{"formula": "TaCu2In", "sg": "Fm-3m", "case": "(110)-plane biaxial strain: +3%", "xc": "PET-OMat-S (machine-learned potential)", "remark": "without LO-TO splitting", "highest-frequency Γ mode without LO–TO splitting [cm^-1]": 184}